{"formula": "HfMn3Fe3Si4Ge2", "sg": "P1", "xc": "DFT-LDA", "remark": "not the ground state", "DOS near EF (about ±0.4 eV) [states/eV per atom]": 0.808, "spin polarization P close to the Fermi level [%]": -16.41, "maximum local spin moment [μ_B]": 1.445}
{"formula": "Ga2ZnTi", "sg": "P4/mmm", "xc": "GGA-PBE", "a-axis lattice constant [Å]": 3.969, "length of lattice vector c [Å]": 3.879}